Computed values

formula & space group & case & functional & result \\
\hline
ordered Hg0.5Zn0.5S & Pm & - & r2SCAN & lattice parameter a 6.915 Å; cell parameter along the b axis 3.977 Å; lattice parameter c 9.880 Å \\
Sr2AlNbO6 & Fm-3m & Ga substituting for Al, substitution level 1/4 & r2SCAN & lattice parameter a 7.813 Å; ⟨d⟩ from the doped site to its 6 NNs 1.954 Å; relative variation of the volume per atom 1.003 % \\
Co2AgAl4 & R3m & Mn substituting for Co (3-fold site), substitution level 1/8 & PBEsol & lattice parameter a 2.779 Å; lattice parameter c 43.94 Å; ⟨d⟩ from the doped site to its 3 NNs 2.525 Å; relative variation of the volume per atom 0.506 % \\
Mo3Ni & Pm-3n & Ta substituting for Mo, 1 in 24 & r2SCAN & lattice parameter a 4.866 Å; ⟨d⟩ from the doped site to its 14 NNs 2.840 Å; relative variation of the volume per atom 0.562 % \\
MgMnAu2 & P4/mmm & Zn substituting for Mg, substitution level 1/8 & PBEsol & lattice parameter a 3.194 Å; lattice parameter c 6.412 Å; ⟨d⟩ from the doped site to its 8 NNs 2.781 Å; relative variation of the volume per atom -0.858 % \\
β-MgMoO4 & - & Ag substituting for Mg (site 1 of 2), substitution level 1/4 & r2SCAN & lattice parameter a 10.24 Å; cell parameter along the b axis 9.602 Å; lattice parameter c 7.043 Å; ⟨d⟩ from the doped site to its 6 NNs 2.235 Å; relative variation of the volume per atom 3.757 % \\
β-Ti3Au & - & Er substituting for Ti, substitution level 1/24 & PBEsol & lattice parameter a 5.069 Å; ⟨d⟩ from the doped site to its 14 NNs 3.004 Å; relative variation of the volume per atom 1.873 % \\
BaLaNO & R3m & Gd substituting for La, substitution level 1/7 & PBEsol & lattice parameter a 3.752 Å; lattice parameter c 18.81 Å; ⟨d⟩ from the doped site to its 6 NNs 2.493 Å; relative variation of the volume per atom -1.346 % \\
Nb3Au2 & I4/mmm & Ir substituting for Au, 25% Ir & r2SCAN & lattice parameter a 3.379 Å; lattice parameter c 15.31 Å; ⟨d⟩ from the doped site to its 14 NNs 3.020 Å; relative variation of the volume per atom -1.164 % \\
MgSc2In & P4/mmm & Zn substituting for In, 1 in 8 & r2SCAN & lattice parameter a 4.591 Å; lattice parameter c 4.216 Å; ⟨d⟩ from the doped site to its 12 NNs 3.115 Å; relative variation of the volume per atom -1.031 % \\
Hf4GeC2P & P-6m2 & Si substituting for C, substitution level 1/8 & r2SCAN & lattice parameter a 3.408 Å; lattice parameter c 12.71 Å; ⟨d⟩ from the doped site to its 6 NNs 2.476 Å; relative variation of the volume per atom 2.955 % \\
RuNi4Ag3 & P1 & - & PBEsol & lattice parameter a 2.636 Å; cell parameter along the b axis 4.867 Å; lattice parameter c 8.810 Å; ρ 10.42 g/cm³; average distance from each atom to its closest neighbor 2.489 Å; average distance from Ni to its 12 nearest neighbors 2.567 Å \\
4Hb-TaSe2 & P63/mmc & Au substituting for Ta (site 1 of 2), 6.25% Au & r²SCAN+D3(BJ) & lattice parameter a 3.483 Å; lattice parameter c 25.23 Å; ⟨d⟩ from the doped site to its 6 NNs 2.679 Å; relative variation of the volume per atom 0.863 % \\
Zr2N2O & Immm & vanadium substituting for Zr, (100) biaxial strain ε∥ = +3% (ordered-cell indexing), 25% V & PBEsol & lattice parameter a 3.643 Å; cell parameter along the b axis 4.112 Å; lattice parameter c 11.35 Å; ⟨d⟩ from the doped site to its 5 NNs 1.992 Å; relative variation of the volume per atom -4.925 % \\
In5Ga2As2Sb5 & Cm & Ge substituting for In (site 3 of 5), substitution level 1/15 & r2SCAN & lattice parameter a 7.723 Å; cell parameter along the b axis 4.457 Å; lattice parameter c 25.65 Å; ⟨d⟩ from the doped site to its 4 NNs 2.699 Å; relative variation of the volume per atom -0.338 % \\
CaAu10Cu2 & P-1 & - & r2SCAN & lattice parameter a 5.380 Å; cell parameter along the b axis 6.969 Å; lattice parameter c 7.281 Å \\